Sn7Ge2Si5 [Imm2], As substituting for Sn (site 6 of 7), 1 in 14 by HSE -> electronic density of states near the Fermi level (within about 0.4 eV) 0.172 states/eV per atom
Al4PdPt3Ca2 [P-4m2] by r²SCAN+SOC -> electronic density of states near the Fermi level (within about 0.4 eV) 0.453 states/eV per atom
rock-salt HgTe by HISS -> electronic density of states near the Fermi level (within about 0.4 eV) 0.389 states/eV per atom
MnRuNiAl [F-43m], neutral Ni vacancy, 32-atom cell by r²SCAN -> electronic density of states near the Fermi level (within about 0.4 eV) 0.585 states/eV per atom, spin polarization near the Fermi level 56.10 %, total spin magnetic moment of the cell 32.62 Bohr magnetons, largest on-site spin moment 3.608 Bohr magnetons
VTi2CN2 [I4mm], neutral vacant vanadium site, calculated in a cell of 30 atoms by r²SCAN -> electronic density of states near the Fermi level (within about 0.4 eV) 0.328 states/eV per atom
Au2CaSr2 [P4/mbm], neutral vacant Au site, calculated in a cell of 40 atoms by r²SCAN -> electronic density of states near the Fermi level (within about 0.4 eV) 0.590 states/eV per atom
BiIn2Hg4Sr2Sb [Cm] by DFT-LDA -> electronic density of states near the Fermi level (within about 0.4 eV) 0.311 states/eV per atom
Sn3Ag12Au [Amm2], neutral vacant Ag site (site 4 of 7), calculated in a cell of 32 atoms by HISS -> electronic density of states near the Fermi level (within about 0.4 eV) 0.247 states/eV per atom
BaPd2Al3 [P6/mmm], Cu substituting for Pd, 1 in 12 by GGA-PBEsol -> electronic density of states near the Fermi level (within about 0.4 eV) 0.603 states/eV per atom
Al6Cu2Ru [P-3m1], Ag substitutional on Cu, site fraction 1/8 by MGGAC -> electronic density of states near the Fermi level (within about 0.4 eV) 0.357 states/eV per atom
NiV3 [Pm-3n], Ti substitutional on Ni, site fraction 1/8 by r²SCAN -> electronic density of states near the Fermi level (within about 0.4 eV) 1.169 states/eV per atom
Sc6Te3SeS2 [C2/m], Cl substitutional on S, 25% Cl doping by DFT-LDA -> electronic density of states near the Fermi level (within about 0.4 eV) 0.488 states/eV per atom
UAsS [I4/mmm] by GGA-PBEsol -> electronic density of states near the Fermi level (within about 0.4 eV) 1.713 states/eV per atom, spin polarization near the Fermi level 69.08 %, largest on-site spin moment 1.791 Bohr magnetons; vs measured: UAsS (P4/nmm): ordered moment 1.14 μB (for U, neutron diffraction)
Cu2NiCo [P-6m2], Zn substitutional on Cu (next to 6 Cu and 6 Ni), 25% Zn doping by GGA-PBEsol -> electronic density of states near the Fermi level (within about 0.4 eV) 0.924 states/eV per atom, spin polarization near the Fermi level -36.96 %, total spin magnetic moment of the cell 2.938 Bohr magnetons, largest on-site spin moment 1.594 Bohr magnetons
InPdPtCa [F-43m], Hf substitutional on Ca, site fraction 1/8 by r²SCAN+SOC -> electronic density of states near the Fermi level (within about 0.4 eV) 0.444 states/eV per atom
AlFr2Sb2 [C2/c], Cd substitutional on Al, site fraction 1/6 by r²SCAN+rVV10+SOC (remark: doubtful: the average over energy may be far from the value at the Fermi level itself, and can even change the other way) -> electronic density of states near the Fermi level (within about 0.4 eV) 0.738 states/eV per atom